At the r2SCAN+rVV10 level, tetragonal CdGe₂SnTe₄ (space group No. 123) shows a mass per unit volume of 6.61 g/cm3, an energy above the convex hull of competing phases of 67 meV/atom, a cohesive energy (E_coh) of 3.03 eV/atom and a density of states at the Fermi level of 0.05 per eV per atom.
At the r2SCAN+rVV10 level, rhombohedral Mg₃O₆Te (space group No. 146) shows a mass per unit volume of 4.69 g/cm3, an energy above the convex hull of competing phases of 6 meV/atom and a cohesive energy (E_coh) of 4.89 eV/atom. Experiment gives Mg3O6Te (R-3) a density of 4.45 g/cm³ (single crystal, X-ray density, X-ray diffraction).
According to r2SCAN, PdAsS (space group P213) has a magnetic moment of 0.0 Bohr magnetons per atom.
According to HSE06, monoclinic O₅RuSr₃ (space group No. 15) has an E_f of -2.3 eV/atom.
According to PBEsol+DMFT at 600 K with a fixed double counting, paramagnetic, Cr3Ru4Zn (space group Im-3m) (double counting: fixed, bands: pbesol, kelvin: 600) has a paramagnetic DMFT band gap of 0.0 eV, a m*/m_DFT from DMFT of 2.22, a coefficient of the T-linear electronic heat capacity per formula unit in DMFT of 74.1 mJ/(mol K²), a largest long-time local moment (z component, paramagnetic DMFT) of 1.43 μB and a largest equal-time local moment along one axis in DMFT of 2.46 μB.
According to r2SCAN, cubic Fe₄TaV (space group No. 216) has a magnetic moment of 0.9 Bohr magnetons per atom.
According to r2SCAN, monoclinic In₃O₄ (space group No. 9) (spin-restricted) has a mass per unit volume of 7.02 g/cm3, a cohesive energy (E_coh) of 4.37 eV/atom and a density of states at the Fermi level of 0.044 per eV per atom.
At the HSE06+D3 level, monoclinic C₂₈H₂O₁₀N₂₈S₄ (space group No. 12) shows an atomic volume of 13 Å^3/atom.